Compound  System  Theory  Remark  Quadrupole coupling C_Q of ¹⁷O [MHz]
a-InGaZnO$_4$ (cooling rate 270 K/ps)  O atom (bonded to 2 In and 1 Ga; 3.15 Å from the defect) at an O vacancy (charge 0; the missing O was bonded to 2 In, 1 Ga and 1 Zn; nearest metals Zn at 1.8 Å, In at 1.9 Å, In at 2.7 Å, Ga at 3.3 Å and Ga at 3.5 Å)  HSE06 on r²SCAN geometries  such values missed their lab check; a learned potential made the glass; includes a lasting rearrangement of the glass  5.80